First-principles data

When Al$_{4}$AsP$_{2}$Sb (Pmm2, no. 25) (at 1.5 GPa) is calculated with PBE0-1/3, the calculated smallest direct gap is 2.434 eV.
We ran HSE06 on B$_{2}$C$_{2}$Mg (Pnnm, no. 58) (at 5 GPa) and found that its calculated smallest direct gap is 2.612 eV.
We ran GLLB-SC on GaAl3As4 (P-43m) and found that its calculated smallest direct gap is 2.052 eV. In experiments on Ga0.25Al0.75As (alloy, F-43m), the smallest direct gap is 2.42 eV (300 K, Schottky barrier photoresponse).
We ran DD-PBE0 on O$_{4}$SiSn (P222$_{1}$, no. 17) and found that its calculated smallest direct gap is 7.154 eV.